Calculated properties

formula  space group  system  functional  a-axis length [Å]  cell length c [Å]  mean distance between the dopant and its 4 nearest neighbours [Å]  volumetric strain based on volume per atom [%]
AgZn2AlSe4  I-42m  Sb substituting for Se, 1 in 16  r²SCAN  5.824  11.32  2.614  1.434